Computed values

PBEsol gives Cu substituting for Ni (next to 6 Ni, 3 Pd and 3 Pt) in PtPd2Ni4 (R3m) (25% Cu) a density of states within about 0.4 eV of the Fermi energy of 1.262 states/eV per atom, a spin polarization near the Fermi level of -55.72 %, a total magnetic moment per cell of 2.81 μB and a maximum spin magnetic moment on a single atom of 0.808 μB.

HSE06 predicts that neutral Vac$_{\mathrm{Co}}$ (next to 3 Ga and 6 Hf) in trigonal Ga$_{4}$Co$_{2}$Hf$_{3}$ (P3) (simulation box of 27 atoms) has a density of states within about 0.4 eV of the Fermi energy of 0.330 states/eV per atom.

PBEsol predicts that Cr$_{\mathrm{Ti}}$ in TiN (1 out of 16) has a density of states within about 0.4 eV of the Fermi energy of 0.424 states/eV per atom, a spin polarization near the Fermi level of 5.53 % and a maximum spin magnetic moment on a single atom of 1.859 μB.

AM05 gives rhombohedral CuCo$_{3}$S$_{8}$ (R$\bar{3}$) a density of states within about 0.4 eV of the Fermi energy of 0.589 states/eV per atom.

SOGGA gives monoclinic NiPt$_{2}$La (C2/m) a density of states within about 0.4 eV of the Fermi energy of 0.776 states/eV per atom, a spin polarization near the Fermi level of -4.89 % and a maximum spin magnetic moment on a single atom of 0.171 μB.

LDA predicts that neutral N$_{\mathrm{i}}$ in cubic La$_{4}$Si$_{3}$ (I$\bar{4}$3d) (simulation box of 28 atoms) has a density of states within about 0.4 eV of the Fermi energy of 0.680 states/eV per atom.

r2SCAN gives neutral Vac$_{\mathrm{Al}}$ in tetragonal AlAg$_{5}$ (P4/mmm) (simulation box of 24 atoms) (remark: doubtful) a density of states within about 0.4 eV of the Fermi energy of 0.301 states/eV per atom.

optB88-vdW predicts that hexagonal YSi$_{2}$ has a density of states within about 0.4 eV of the Fermi energy of 0.532 states/eV per atom.

vdW-DF2 gives neutral Au$_{\mathrm{i}}$ in tetragonal ZnAuYLa (P4mm) (simulation box of 32 atoms) a density of states within about 0.4 eV of the Fermi energy of 0.871 states/eV per atom.

BEEF-vdW predicts that MnPt14Pd (P4/mmm) has a density of states within about 0.4 eV of the Fermi energy of 1.363 states/eV per atom, a spin polarization near the Fermi level of 6.16 % and a maximum spin magnetic moment on a single atom of 3.828 μB.

r2SCAN predicts that a neutral Pt vacancy (next to 7 Ag and 5 Pt) in Pt7Ag5 (P2/m) (24-atom cell) has a density of states within about 0.4 eV of the Fermi energy of 0.764 states/eV per atom.

PBEsol predicts that neutral Mg$_{\mathrm{Cu}}$ in trigonal Cu$_{2}$RhMg$_{3}$ (P$\bar{3}$m1) (simulation box of 36 atoms) has a density of states within about 0.4 eV of the Fermi energy of 0.408 states/eV per atom.

r2SCAN predicts that In$_{\mathrm{Pd}}$ in cubic PdRh$_{7}$ (Fm$\bar{3}$m) (1 out of 4) has a density of states within about 0.4 eV of the Fermi energy of 1.420 states/eV per atom.

HSE06 predicts that orthorhombic Ti$_{2}$HfB$_{4}$ (Immm) has a density of states within about 0.4 eV of the Fermi energy of 0.237 states/eV per atom.

TM predicts that Ga$_{\mathrm{Zn}}$ in rhombohedral InZn$_{2}$AgSc$_{4}$ (R$\bar{3}$m) (1 out of 8) has a density of states within about 0.4 eV of the Fermi energy of 0.818 states/eV per atom.

LDA predicts that P$_{\mathrm{Co}}$ in rhombohedral CoPtO$_{2}$ (R$\bar{3}$m) (1 out of 7) has a density of states within about 0.4 eV of the Fermi energy of 0.512 states/eV per atom, a spin polarization near the Fermi level of 4.81 %, a total magnetic moment per cell of 0.486 μB and a maximum spin magnetic moment on a single atom of 0.064 μB.